Calculated properties

Task: estimate the DFT-HSE06 result for Cu2GeS3 in Imm2.
Answer: net magnetic moment μ 0.00 μ_B/atom

Task: estimate the DFT-r2SCAN result for Ce3PuO8 in Cmmm.
Answer: net magnetic moment μ 0.33 μ_B/atom

Q: What does DFT-r2SCAN give for Li2Cd2O3 in R-3m?
A: The net magnetic moment μ is 0.00 μ_B/atom.

Q: What does DFT-r2SCAN give for NiIn18Mo2O36 in P1 (remark: the magnetic order is undecided)?
A: The net magnetic moment μ is 0.04 μ_B/atom.

Q: What does DFT-PBEsol give for Ti4Hg2N in Fd-3m?
A: The net magnetic moment μ is 0.00 μ_B/atom.

Task: estimate the DFT-r2SCAN result for Sr3GaP3 in Cmce.
Answer: net magnetic moment μ 0.00 μ_B/atom

Task: estimate the DFT-r2SCAN result for Sr11Lu24MgO48 in Imm2.
Answer: net magnetic moment μ 0.00 μ_B/atom

Q: What does DFT-r2SCAN give for MnFeCo2 in Fm-3m?
A: The net magnetic moment μ is 2.28 μ_B/atom.

Q: What does DFT-r2SCAN give for MgCd3S4 in P-4m2?
A: The net magnetic moment μ is 0.00 μ_B/atom.

Q: What does DFT-r2SCAN give for SrHf5N7 in Cmcm?
A: The net magnetic moment μ is 0.00 μ_B/atom.

Q: What does DFT-HSE06 give for In11VMo12O48 in Cmmm (remark: the magnetic order is undecided)?
A: The net magnetic moment μ is 0.19 μ_B/atom.

Task: estimate the DFT-r2SCAN result for Hf3Bi2Sb in Cmcm.
Answer: net magnetic moment μ 0.00 μ_B/atom

Task: estimate the r2SCAN+U result for Li16Mn7TiTe8O48 in R3.
Answer: net magnetic moment μ 0.26 μ_B/atom

Task: estimate the DFT-PBEsol result for MnGa2 in P4/mmm (remark: the magnetic order is undecided).
Answer: net magnetic moment μ 0.41 μ_B/atom

Q: What does DFT-r2SCAN give for B1 TiO?
A: The net magnetic moment μ is 0.00 μ_B/atom.

Task: estimate the DFT-r2SCAN result for Ag3MgF6 in P2_1/c (remark: the magnetic order is undecided).
Answer: net magnetic moment μ 0.10 μ_B/atom

Task: estimate the DFT-r2SCAN result for LaMg4In2 in Pnnm.
Answer: net magnetic moment μ 0.00 μ_B/atom

Q: What does DFT-HSE06 give for ScInO3 in R-3?
A: The net magnetic moment μ is 0.00 μ_B/atom.

Q: What does DFT-r2SCAN give for Ta2SiC in P6_3/mmc?
A: The net magnetic moment μ is 0.00 μ_B/atom.

Q: What does DFT-r2SCAN give for Ag16Cu8IrP7Se32 in P1?
A: The net magnetic moment μ is 0.00 μ_B/atom.

Task: estimate the r2SCAN+rVV10 result for ZnScGaO4 in R3m.
Answer: net magnetic moment μ 0.00 μ_B/atom

Task: estimate the r2SCAN+rVV10 result for Ge3Te4 in R-3m.
Answer: net magnetic moment μ 0.00 μ_B/atom

Q: What does DFT-r2SCAN give for ordered CdSnAs0.5P1.5 in C2?
A: The net magnetic moment μ is 0.00 μ_B/atom.

Q: What does r2SCAN+U give for K2LiFeO3 in Cmme?
A: The net magnetic moment μ is 0.00 μ_B/atom.